Simulation summary

reaction Ru(acac)* + O* → Ru(CH3C(O)CHC(CH2)O)* + OH* on Ru(10-11), acac: acetylacetonate / optB88-vdW//rev-vdW-DF2 (remark: the same calculation in rev-vdW-DF2 missed its lab check; close to its periodic image, so may depend on the cell's size; the barrier may be too low, as DFT didn't follow the whole path) / activation barrier from the separately adsorbed reactants 1.11 eV